DFT results

r2SCAN run on rhombohedral Mg4AgZn2 [R-3m, #166] finished: interband ε2 (0.5 eV) = 95, interband ε2 (0.75 eV) = 47, interband ε2 (1 eV) = 19, interband ε2 (1.25 eV) = 13, interband ε2 (1.5 eV) = 21, interband ε2 (2 eV) = 27
r2SCAN run on tetragonal WNi2Ir [I-4m2, #119] finished: interband ε2 (0.5 eV) = 38, interband ε2 (0.75 eV) = 40, interband ε2 (1 eV) = 38, interband ε2 (1.25 eV) = 36, interband ε2 (1.5 eV) = 34, interband ε2 (2 eV) = 31
r2SCAN run on tetragonal Y2PS [P4/mmm, #123] finished: interband ε2 (0.5 eV) = 11, interband ε2 (0.75 eV) = 5.7, interband ε2 (1 eV) = 2.1, interband ε2 (1.25 eV) = 1.1, interband ε2 (1.5 eV) = 1.0, interband ε2 (2 eV) = 1.5
r2SCAN run on orthorhombic Zr2RhZn [Amm2, #38] finished: interband ε2 (3 eV) = 16, interband ε2 (5 eV) = 7.8
r2SCAN run on Sr3Co4Sn4 [I-43m] finished: interband ε2 (3 eV) = 11, interband ε2 (5 eV) = 7.0
r2SCAN run on CuAu6Ga [I4/mmm] finished: interband ε2 (0.5 eV) = 129, interband ε2 (0.75 eV) = 37, interband ε2 (1 eV) = 19, interband ε2 (1.25 eV) = 16, interband ε2 (1.5 eV) = 8.4, interband ε2 (2 eV) = 4.2
r2SCAN run on cubic NbNi4Pd [F-43m, #216] finished: interband ε2 (0.5 eV) = 63, interband ε2 (0.75 eV) = 81, interband ε2 (1 eV) = 74, interband ε2 (1.25 eV) = 62, interband ε2 (1.5 eV) = 43, interband ε2 (2 eV) = 28
r2SCAN run on hexagonal HfTaB4 [P6/mmm, #191] finished: interband ε2 (3 eV) = 11, interband ε2 (5 eV) = 9.2
r2SCAN run on orthorhombic V2Ir5Pd [Amm2, #38] finished: interband ε2 (3 eV) = 31, interband ε2 (5 eV) = 9.6
r2SCAN run on hexagonal Yb5Pb3 [P63/mcm, #193] finished: interband ε2 (0.5 eV) = 21, interband ε2 (0.75 eV) = 15, interband ε2 (1 eV) = 22, interband ε2 (1.25 eV) = 20, interband ε2 (1.5 eV) = 17, interband ε2 (2 eV) = 16
r2SCAN run on rhombohedral MgAu6Zn8 [R-3, #148] finished: interband ε2 (0.5 eV) = 56, interband ε2 (0.75 eV) = 30, interband ε2 (1 eV) = 21, interband ε2 (1.25 eV) = 15, interband ε2 (1.5 eV) = 13, interband ε2 (2 eV) = 15
r2SCAN run on orthorhombic RhPd2Al2 [Cmmm, #65] finished: interband ε2 (0.5 eV) = 20, interband ε2 (0.75 eV) = 23, interband ε2 (1 eV) = 30, interband ε2 (1.25 eV) = 26, interband ε2 (1.5 eV) = 21, interband ε2 (2 eV) = 14
r2SCAN run on rhombohedral Ca2YPt9 [R-3m, #166] finished: interband ε2 (3 eV) = 12, interband ε2 (5 eV) = 5.9
r2SCAN+rVV10 run on tetragonal Zn2GaTe4 [I-42m, #121] finished: interband ε2 (3 eV) = 3.9, interband ε2 (5 eV) = 13
r2SCAN run on Sc3Ga2Al4 [C2/m] finished: interband ε2 (3 eV) = 19, interband ε2 (5 eV) = 9.0
r2SCAN run on CaLaMg4 [Imm2] finished: interband ε2 (0.5 eV) = 82, interband ε2 (0.75 eV) = 69, interband ε2 (1 eV) = 48, interband ε2 (1.25 eV) = 25, interband ε2 (1.5 eV) = 18, interband ε2 (2 eV) = 10
r2SCAN run on tetragonal Nb2IrPd [P4/mmm, #123] finished: interband ε2 (0.5 eV) = 46, interband ε2 (0.75 eV) = 30, interband ε2 (1 eV) = 26, interband ε2 (1.25 eV) = 27, interband ε2 (1.5 eV) = 33, interband ε2 (2 eV) = 36
r2SCAN run on Y5Mg4Ga [P4/mmm] finished: interband ε2 (3 eV) = 12, interband ε2 (5 eV) = 5.1
r2SCAN run on La3Cu2Al2 [Immm] finished: interband ε2 (3 eV) = 9.2, interband ε2 (5 eV) = 6.4
r2SCAN run on Sr4Ag2Au5 [P2/m] finished: interband ε2 (3 eV) = 4.9, interband ε2 (5 eV) = 4.8
r2SCAN run on MgAg5 [P-62m] finished: interband ε2 (3 eV) = 1.4, interband ε2 (5 eV) = 3.8
r2SCAN run on tetragonal LaCoGeSi2 [I4mm, #107] finished: interband ε2 (3 eV) = 15, interband ε2 (5 eV) = 11
r2SCAN run on cubic CoIrCuGe [F-43m, #216] finished: interband ε2 (0.5 eV) = 38, interband ε2 (0.75 eV) = 61, interband ε2 (1 eV) = 60, interband ε2 (1.25 eV) = 33, interband ε2 (1.5 eV) = 22, interband ε2 (2 eV) = 15
r2SCAN run on tetragonal CaAg4In6 [I-42m, #121] finished: interband ε2 (3 eV) = 8.4, interband ε2 (5 eV) = 2.4